Task: estimate the PBEsol on r2SCAN geometries result for amorphous AlN with one added Co atom (Fermi level at mid-gap) (remark: not checked against measurements; a learned potential made the glass).
Answer: equilibrium charge state 0.00 e

Q: What does r2SCAN give for In2O3 (No. 206) (bixbyite-type structure, in tension along [111], other stresses relaxed)?
A: The lateral strain normal to both the tensile axis and [2-1-1] at 1% elongation is -0.3 %, the lateral strain normal to both the tensile axis and [2-1-1] at 2.5% elongation is -0.8 %, the lateral strain normal to both the tensile axis and [2-1-1] at 5% elongation is -1.5 %, the lateral strain normal to both the tensile axis and [2-1-1] at 7.5% elongation is -2.2 %, the lateral strain normal to both the tensile axis and [2-1-1] at 10% elongation is -2.7 % and the lateral strain normal to both the tensile axis and [2-1-1] at 12.5% elongation is -3.2 %.

Task: estimate the HSE06//r2SCAN+rVV10 result for a lone In atom adsorbed on H-covered Ge(100)-2×1 (two H per dimer, one on each Ge atom) (remark: the same calculation in r2SCAN+rVV10 missed its lab check on barriers; may depend on the cell and k-mesh).
Answer: lowest hopping diffusion barrier 0.208 eV and hopping barrier in the direction with the second-lowest diffusion barrier 0.215 eV

Task: estimate the r2SCAN on HSE06 geometries result for Na on Al's site in α-Al2O3 (R-3c) (charge +1, spin 3/2, about C3 symmetry, nucleus: O with 4 Al at 1.84 to 2.04 Å, 2.77 Å from the atom with the most spin, mean of 3 alike) (remark: the ground state is unsure).
Answer: electric quadrupole interaction constant eQV_zz/h of O-17 1.41 MHz and Voronoi atomic spin population ρ 0.028 electrons